Sc5Se4S (space group I4/m), neutral Sc vacancy (next to 2 S and 4 Se), 30-atom cell, from the pure elements by HSE06 (remark: doubtful: it includes the strain energy of another functional's geometry) → formation enthalpy 0.72 eV
stillwellite-type lead borophosphate, neutral interstitial Li (Li_i), 24-atom supercell, referenced to the pure elements by r2SCAN → formation enthalpy 0.55 eV